vacuum-separated Hf0.5Zr0.5O2 (112) slab containing 8 cation planes and constructed from the tetragonal structure (space group P42/nmc), indexed on a 3.6 × 3.6 × 5.2 Å cell, Hf and Zr in alternate planes, with 1 NH3 taken up on each face per 37 Å² cell
functional: r²SCAN+rVV10
remark: not checked against measurements; it may have no barrier to the lower form; sensitive to the arrangement of H; only metastable
magnitude of the difference between its faces' vacuum levels: 0.13 eV

substrate-free film of 6 cation layers cut parallel to (001) from crystalline SnO2 of the α-PbO2 structure type (Pbcn), indexed on a 4.7 × 5.7 × 5.2 Å cell, 2×1 cell, with 3 HF taken up on each face per 54 Å² cell
functional: LDA on r²SCAN+rVV10 geometries
remark: not checked against measurements; sensitive to the arrangement of H
magnitude of the difference between its faces' vacuum levels: 0.00 eV

freestanding (101)-oriented monoclinic HfO2 (P21/c) thin film with a thickness of 8 cation layers, with 3 H2O taken up on each face per 41 Å² cell
functional: r²SCAN+rVV10
remark: not checked against measurements; sensitive to the arrangement of H
magnitude of the difference between its faces' vacuum levels: 0.00 eV
change in ionisation energy from the bare film (from the bulk band edge, mean of both faces): -0.23 eV

P-3m1 hexagonal La2O3 (0001) film, free-standing, 4 cation layers, indexed on a 3.9 × 3.9 × 6.1 Å cell, 2×2 cell, with 3 × (O replaced by NH) on each face per 53 Å² cell
functional: HSE06 on r²SCAN+rVV10 geometries
remark: not checked against measurements; sensitive to the arrangement of H
magnitude of the difference between its faces' vacuum levels: 0.00 eV
change in ionisation energy from the bare film (from the bulk band edge, mean of both faces): -0.18 eV

substrate-free film of 6 cation layers cut parallel to (100) from crystalline GeO2 of the α-PbO2 structure type (Pbcn), indexed on a 4.3 × 5.3 × 4.8 Å cell, with 3 H2O taken up on each face per 25 Å² cell
functional: r²SCAN on r²SCAN+rVV10 geometries
remark: not checked against measurements; some molecules are loosely bound and turn easily; sensitive to the arrangement of H
magnitude of the difference between its faces' vacuum levels: 0.09 eV

a free-standing (100) film of 6 cation layers cut from non-polar orthorhombic (Pbcn) ZrO2, indexed on a 5.0 × 5.6 × 5.2 Å cell, with 1 × (O replaced by NH) on each face per 29 Å² cell
functional: r²SCAN on r²SCAN+rVV10 geometries
remark: not checked against measurements; the Pbcn crystal isn't quite a minimum; it may have no barrier to the lower form; sensitive to the arrangement of H; only metastable
magnitude of the difference between its faces' vacuum levels: 0.00 eV

unsupported monoclinic θ-Al2O3(-201) film (C2/m, 6 cation layers), indexed on a 11.8 × 2.9 × 5.6 Å cell, 2×1 cell, with 2 HF taken up on each face per 41 Å² cell
functional: LDA on r²SCAN+rVV10 geometries
remark: not checked against measurements; sensitive to the arrangement of H
magnitude of the difference between its faces' vacuum levels: 0.00 eV